First-principles data

WCl5 adsorbed on fluorinated wurtzite ZnO(10-10), with 11.9 F per nm², coverage 0.75 per nm², intact
functional: ωB97M-V//r2SCAN+rVV10
remark: not checked against measurements; partly dissociated, with a bond stretched by over 18%; the surface is metastable, as it has a lower form; at best metastable, as a reacted form is lower in r2SCAN+rVV10; a bond of the surface opens
electronic adsorption energy ΔE_ads, exothermic negative: -2.19 eV

EtSH adsorbed on Si(100)-(2×1), with one Br on each dimer atom, coverage 0.85 per nm², intact
functional: HSE06-D3//r2SCAN+rVV10
remark: not checked against measurements
electronic adsorption energy ΔE_ads, exothermic negative: -0.34 eV

SiH4* on NbSi2(10-12) (Si-terminated) with 6.5 Br per nm² pre-adsorbed, periodic surface cell of 1.53 square nanometres
functional: rev-vdW-DF2
remark: this method missed its lab check on clean surfaces; the surface itself rearranges
adsorbate binding energy (negative = attractive): -0.21 eV

SiH3N(CH3)2 on CoSi2(111), Si termination, precovered with 4.0 (Cp) per nm², periodic surface cell of 1.49 square nanometres
functional: rev-vdW-DF2
remark: this method missed its lab check on clean surfaces; an adsorbed state may be short-lived; the layer has a lower arrangement that the search missed
adsorbate binding energy (negative = attractive): -0.52 eV

SiHCl3/PtSi(011) (b < a < c setting, Si-terminated) with 5.1 F/nm² preadsorbed, periodic surface cell of 1.58 square nanometres
functional: optB88-vdW//rev-vdW-DF2
remark: the same calculation in rev-vdW-DF2 missed its lab check on clean surfaces
adsorbate binding energy (negative = attractive): -0.48 eV
change in adsorption energy relative to the clean surface (positive = weaker binding): 0.01 eV

HBr on the clean SrO-terminated tetragonal SrTiO3(001) surface, intact molecule, surface coverage 0.83 nm^-2
functional: r2SCAN+rVV10
remark: not checked against measurements; the real surface's reconstruction is left out; at best metastable, as a reacted form is lower in r2SCAN+rVV10
electronic adsorption energy ΔE_ads, exothermic negative: -0.43 eV

adsorbed CHCF on Ir(100)
functional: RPBE//rev-vdW-DF2
remark: the same calculation in rev-vdW-DF2 missed its lab check
adsorbate binding energy (negative = attractive): -3.64 eV
formation energy referenced to gas-phase CH4, HF and H2: 2.40 eV

CH3NC(CH3)NCH2 adsorbed on the Al-terminated NiAl(100) surface
functional: RPBE//rev-vdW-DF2
remark: the same calculation in rev-vdW-DF2 missed its lab check
adsorbate binding energy (negative = attractive): -3.00 eV
formation energy referenced to gas-phase CH4, NH3 and H2: 3.78 eV

RuCp2 adsorbed on GaN(10-10), with one NH2 on each top Ga and one H on each top N, intact molecule, surface coverage 1.01 nm^-2
functional: r2SCAN+rVV10
remark: not checked against measurements
electronic adsorption energy ΔE_ads, exothermic negative: -0.64 eV

CO2 on the α-cristobalite SiO2(101) facet with 4.9 F atoms per nm², intact molecule, surface coverage 0.61 nm^-2
functional: rev-vdW-DF2//r2SCAN+rVV10
remark: not checked against measurements
electronic adsorption energy ΔE_ads, exothermic negative: -0.18 eV

Zr(NMe2)4 adsorbed on a free monolayer of h-BN, intact molecule, surface coverage 0.74 nm^-2
functional: ωB97M-V//r2SCAN+rVV10
remark: not checked against measurements
electronic adsorption energy ΔE_ads, exothermic negative: -0.84 eV

H-precovered Mo(321) (10.8 H per nm²) with adsorbed MoCl4, periodic surface cell of 1.11 square nanometres
functional: rev-vdW-DF2
remark: this method missed its lab check on clean surfaces; an adsorbed state may be short-lived; it may split as it lands
adsorbate binding energy (negative = attractive): -4.81 eV
change in adsorption energy relative to the clean surface (positive = weaker binding): 1.15 eV

InMe3 adsorbed on chlorinated α-Al2O3(0001), with 5.1 terminal Cl and 5.1 bridging OH per nm², coverage 0.73 per nm², intact
functional: RPBE-D3//r2SCAN+rVV10
remark: not checked against measurements; at best metastable, as a reacted form is lower in r2SCAN+rVV10
electronic adsorption energy ΔE_ads, exothermic negative: -0.38 eV

SiCl3F adsorbed on Si/Ti-terminated C54-TiSi2(131) (axes a < b < c)
functional: RPBE//rev-vdW-DF2
remark: the same calculation in rev-vdW-DF2 missed its lab check
adsorbate binding energy (negative = attractive): 0.21 eV
formation energy relative to HF(g), SiH4(g), HCl(g) and H2(g): -3.01 eV

Al(N(CH3)2)2(acac) adsorbed on Al/Cu-terminated θ-CuAl2(101), acac: acetylacetonate
functional: optB88-vdW//rev-vdW-DF2
remark: the same calculation in rev-vdW-DF2 missed its lab check
adsorbate binding energy (negative = attractive): -2.26 eV
E_form (ref. Al(s), CH4(g), H2O(g), NH3(g), H2(g)): 4.06 eV

CH3 adsorbed on Ru/Si-terminated CsCl-type RuSi(110) precovered with 16.5 Ru per nm², 0.97 nm² cell
functional: rev-vdW-DF2
remark: this method missed its lab check on clean surfaces; the program warned about an electronic state
adsorbate binding energy (negative = attractive): -2.78 eV
change in adsorption energy relative to the clean surface (positive = weaker binding): -0.94 eV